Within r²SCAN+D3(BJ), a (1 1 0) slab of half-Heusler ZrPtSn (11.3 Å thick) (remark: doubtful: it includes the strain energy of another functional's geometry) is found to have a γ_surf of 2.20 J m-2.

A (0 1 0) slab of CoNiGeSi [Pmn2₁, orthorhombic] (5.3 Å thick) was studied in DFT (PBE) (remark: doubtful: it includes the strain energy of another functional's geometry), where its γ_surf equals 2.01 J m-2.

A (0001) slab of WSiGe [P3₂12, trigonal] (6.7 Å thick) was studied in hybrid DFT (HSE06), where its calculated bandgap equals 0.00 eV.

The (100) surface of Ti2BC [P21/m] (4.4 Å film) was studied in rev-vdW-DF2 (remark: doubtful: it includes the strain energy of another functional's geometry), where its γ_surf equals 1.99 J m-2.

Within DFT (PBE), a neutral S vacancy (site 1 of 4) in KSbP2S7 [C2] (33-atom cell) is found to have a mean outward NN displacement Δr around the defect of -0.430 Å and a maximum host-atom displacement of 1.302 Å.

ordered CdTe₀.₂₅S₀.₇₅ [P-43m, cubic] was studied in PBEsol+D3(BJ), where its CBM effective mass equals 0.10 mₑ.

Hf₃VO₈ [Cm, monoclinic] was studied in PET-OMat-S+D3(BJ) (machine-learned potential), where its elastic-constant Debye temperature T_D equals 373.2 K.

Within SevenNet-0+D3(BJ) (machine-learned potential), neutral Li in an interstitial position in CdZn₅O₆ [P3m1, trigonal] (36-atom supercell, referenced to the pure elements) is found to have an E_form of -1.49 eV.

Cl replacing C in TiNbCN [R3m, rhombohedral] (x_Cl = 7.69%) was studied in rev-vdW-DF2, where its D(E) averaged from about 0.4 eV below to about 0.4 eV above E_F equals 0.363 states/eV per atom.

A (11-20) slab of Ba₂OS [R-3m, rhombohedral] (4.1 Å thick) was studied in DFT (PBEsol), where its γ_surf equals 0.39 J m-2.

The (101) surface of Co2B [I4/mcm] (7.9 Å film) was studied in DFT-LDA, where its D(E) averaged from about 0.2 eV below to about 0.2 eV above E_F equals 1.244 states/eV per atom, its spin polarization around the Fermi energy equals -57.92 % and its largest atomic spin magnetic moment equals 1.069 Bohr magnetons.

Within PBEsol+U, the (001) surface of ZnAs [Pbca] (11.5 Å film) is found to have a conduction band minimum below the vacuum level of 4.16 eV.

A neutral Al vacancy in Cu2Sb-type MnAlGe (simulation box of 24 atoms) was studied in DFT (PBEsol), where its D(E) averaged from about 0.4 eV below to about 0.4 eV above E_F equals 0.460 states/eV per atom, its spin polarization around the Fermi energy equals -18.24 %, its total spin moment per cell equals 14.7 Bohr magnetons and its largest atomic spin magnetic moment equals 1.861 Bohr magnetons.

A neutral Mo vacancy (site 1 of 2) in ordered W₀.₂₅Mo₀.₇₅Te₂ [Imm2, orthorhombic] (24-atom supercell, referenced to the pure elements) was studied in rev-vdW-DF2, where its E_form equals 2.94 eV.

Within PET-OMat-S (machine-learned potential), Ta3Nb3C2N4 [Cm] is found to have a shear modulus (VRH average) of 159.8 GPa, a VRH Young's modulus of 403.8 GPa, a maximum zone-centre phonon frequency ω_max of the modelled cell of 715.1 cm-1, a Ta₃CN₂–Nb₃CN₂ mixing energy (Amm2 endmembers as reference) of -0.458 meV per atom, a ν_H of 0.263 and a polycrystalline longitudinal sound velocity of 6.872 km/s.

A 2D slab of MoSSe [P6₃mc, hexagonal] (3-layer) was studied in PBE+D3(BJ) (remark: doubtful), where its conduction band minimum below the vacuum level equals 3.60 eV.

A (11-20) slab of ordered In₀.₅Ga₀.₅P [P3m1, trigonal] (8.0 Å thick) was studied in HSE06@PBE, where its conduction band minimum below the vacuum level equals 3.48 eV.

A neutral Al-on-P antisite in Al3GaP4 [P-43m] (32-atom cell, from the pure elements) was studied in DFT (PBEsol) (remark: doubtful: it includes the strain energy of another functional's geometry), where its E_form equals 4.06 eV.

TiSnSe4 [P2/m] was studied in r²SCAN+SOC, where its DOS(E_F) equals 0.234 states/eV per atom.

A neutral In vacancy in CuIn2O4 [I41/amd] (28-atom cell, from the pure elements) was studied in PET-OMat-S (machine-learned potential), where its E_form equals 5.76 eV.

A (1 1 0) slab of ordered Mg₀.₈Cd₀.₂Ag [P4/mmm, tetragonal] (7.1 Å thick) was studied in r²SCAN+rVV10 (remark: doubtful: it includes the strain energy of another functional's geometry), where its γ_surf equals 1.05 J m-2.

Within WC, a (10-10) slab of wurtzite CdSe (3.7 Å thick) is found to have a γ_surf of 0.33 J m-2.

Ti₃MoSi₄ [Pmmm, orthorhombic] (at a (010) biaxial strain of -1.5%, indices referred to the ordered structure's axes) was studied in DFT (PBEsol), where its lattice parameter a equals 3.440 Å, its cell parameter along the b axis equals 4.390 Å and its unit cell dimension c equals 7.399 Å.

Within DFT (PBEsol), a (11-20) slab of LaCuGe [P6₃/mmc, hexagonal] (4.3 Å thick) is found to have a γ_surf of 1.31 J m-2.

Within DFT (r2SCAN), Cd₂PI [R3m, rhombohedral] is found to have a calculated bandgap of 0.46 eV.

Na₂TaNbO₆ [R3, rhombohedral] was studied in DFT-LDA, where its CBM effective mass equals 2.73 mₑ.

A neutral O vacancy in Ba2MgReO6 [Fm-3m] (30-atom cell) was studied in WC (remark: doubtful), where its D(E) averaged from about 0.4 eV below to about 0.4 eV above E_F equals 0.398 states/eV per atom and its spin polarization around the Fermi energy equals 56.68 %.

Within DFT-LDA, a 2D slab of ordered MoS₁.₅Se₀.₅ [P2₁/m, monoclinic] (2-layer) is found to have a calculated E_g^dir of 1.449 eV.

A (0001) slab of α-quartz GeO₂ (7.7 Å thick) was studied in hybrid DFT (HSE06), where its conduction band minimum below the vacuum level equals 5.33 eV.

Within HSE06@PBE, a (1 1 1) slab of antifluorite K₂Te (14.3 Å thick) is found to have a valence band maximum below the vacuum level of 4.04 eV.

A neutral Ge vacancy in GeSi₂N₄ [Cc, monoclinic] (28-atom supercell, referenced to the pure elements) was studied in SevenNet-l3i5 (machine-learned potential), where its E_form equals 7.81 eV.

Within DFT (r2SCAN), a (10-10) slab of hcp Sr (10.8 Å thick) is found to have a work function of 2.57 eV. In the lab, Sr (Fm-3m) shows a work function of 2.74 eV (mean of literature values, surface cleanliness less certain).